Calculated properties

formula; symmetry; method; volume at 300 K from a machine-learned potential including vibrational effects [A^3/atom]
titanium iridium germanide (TiIrGe); Pnma; a learned potential, at 300 K with vibrations, on a structure that the potential relaxed and DFT didn't; 15.21
MoB3; R-3m; a learned potential, at 300 K with vibrations, on a structure that the potential relaxed and DFT didn't; 9.17
Ni2GeO4; Fd-3m; a learned potential, at 300 K with vibrations, on a structure that the potential relaxed and DFT didn't; 9.91